First-principles data

[PBEsol] CaF2-type cobalt disilicide, under biaxial strain of +1% in the (110) plane: dimensionless electron–phonon coupling λ_el-ph = 0.392, electron mean free path λ (300 K) = 10.36 nm
[r2SCAN] Y3Ir2Zn in P4/mmm (remark: doubtful): dimensionless electron–phonon coupling λ_el-ph = 0.291
[PBEsol] Ti2Hf in P6/mmm (remark: doubtful: two programs disagree under PBEsol): dimensionless electron–phonon coupling λ_el-ph = 0.489
[r2SCAN] GaZn2SrGe in Imm2: dimensionless electron–phonon coupling λ_el-ph = 0.325, electron mean free path λ (300 K) = 13.23 nm
[r2SCAN] LaCuGa in Imm2, on the lattice of LaPdGa: dimensionless electron–phonon coupling λ_el-ph = 0.343, electron mean free path λ (300 K) = 5.684 nm
[r2SCAN] YCuZn in C2/m: dimensionless electron–phonon coupling λ_el-ph = 0.499, electron mean free path λ (300 K) = 4.428 nm
[r2SCAN] PtRh3 in Pm-3m: dimensionless electron–phonon coupling λ_el-ph = 0.446, electron mean free path λ (300 K) = 6.223 nm
[r2SCAN] ScHfZr2 in Cmmm: dimensionless electron–phonon coupling λ_el-ph = 1.497, electron mean free path λ (300 K) = 1.521 nm
[r2SCAN] V5W3 in Cmmm, on the lattice of Ta5W3: dimensionless electron–phonon coupling λ_el-ph = 1.258, electron mean free path λ (300 K) = 1.933 nm
[r2SCAN] Al2ZnPt5 in Cmmm: dimensionless electron–phonon coupling λ_el-ph = 0.170, electron mean free path λ (300 K) = 17.19 nm
[r2SCAN] VWCN in Amm2, on the lattice of NbWCN (remark: doubtful): dimensionless electron–phonon coupling λ_el-ph = 0.109, electron mean free path λ (300 K) = 16.04 nm
[PBEsol] C15 Ni2Hf (remark: doubtful): dimensionless electron–phonon coupling λ_el-ph = 0.705